DFT results

Task: estimate the DFT-r2SCAN result for the F-B pair (F_{O}–B_{Be}) in bromellite (beryllium oxide) (charge state -2) (remark: such values missed their lab check, which had only other elements; functionals differ on Be's initial-state shifts).
Answer: ΔEB(Be 1s) w.r.t. perfect bulk (initial-state approx., 1 atom, 3.5 Å from defect center) -1.07 eV and ΔEB(Be 1s) w.r.t. perfect bulk (initial-state approx., 1 atom, 4.0 Å from defect center) -1.50 eV